Compound & Case & Method & Remark & Decadic logarithm of the complexation constant at 25 °C \\
\hline
the aqueous equilibrium [Co(H2O)6]²⁺ + C3H6NO3⁻ ⇌ [Co(C3H6NO3)(H2O)4]⁺ + 2 H2O & ligand, in any protonation state: L-serinate & PBE0-D3(BJ)/SMD//B3LYP-D4 with no outer waters & the same calculation in ωB97M-V/SMD missed its lab check; the method's mean absolute error on like measurements is 8.8 log units & 13.9 \\